{"formula": "diffusion of Zr along the Σ11 (113)[1-10] symmetric tilt GB in fcc Al", "xc": "RPBE", "remark": "the same calculation in r2SCAN missed its lab check", "energy penalty for substitutional occupancy by Zr relative to its most stable state there [eV]": 0.00, "energy difference between the substitutional Zr–vacancy pair on Al sites and the most stable state of Zr there [eV]": 0.58}
{"formula": "Zr diffusion along the Σ7 (21-30)[0001] symmetric tilt grain boundary in hcp Ru", "xc": "RPBE", "remark": "the same calculation in r2SCAN missed its lab check", "energy penalty for substitutional occupancy by Zr relative to its most stable state there [eV]": 0.00, "energy difference between the substitutional Zr–vacancy pair on Ru sites and the most stable state of Zr there [eV]": 1.08, "ΔE of the Zr interstitial or interstitialcy vs. the most stable Zr configuration there [eV]": 0.87}